Calculated properties

formula, symmetry, functional, result
RhIrRuW, #22, r²SCAN, lattice parameter a 5.426 Å; b 5.421 Å; lattice parameter c 7.733 Å; crystallographic density D_x 16.94 g/cm³; mean nearest-neighbour distance 2.710 Å; average distance between Ru and its 12 nearest neighbours 2.719 Å
Ga₃AlAg₆Sr₂, #187, PBEsol, heat of formation -0.27 eV per atom